Computed values

ThPtH (space group #11) was studied in r²SCAN, where its electronic density of states at the Fermi level N(EF) equals 0.41 per eV per atom.

K2TlUTe4 (space group #10) was studied in r²SCAN+rVV10, where its electronic density of states at the Fermi level N(EF) equals 0.49 per eV per atom.